Calculated properties

| Formula | Space group | Case | Theory | Remark | Result |
|---|---|---|---|---|---|
| ScSeCl | Pmmn | - | DFT-LDA | doubtful: it includes the strain energy of another functional's geometry | energy of formation -2.0 eV per atom |
| ZrNiAuAl | P-3m1 | (10-10) surface, 14.7 Å film | SevenNet-0 (machine-learned potential) | - | surface energy 1.6 J/m² |
| Hf<sub>5</sub>ZrZn<sub>2</sub>O<sub>2</sub> | Amm2 | - | GGA-PBEsol | - | longitudinal speed of sound in a polycrystal 4.751 km/s; transverse speed of sound in a polycrystal 2.653 km/s; elastic Debye temperature 349.2 K |
| NaLi<sub>7</sub>O<sub>8</sub> | Imm2 | - | HSE | - | mean distance from Na to its 4 nearest neighbours 2.184 Å |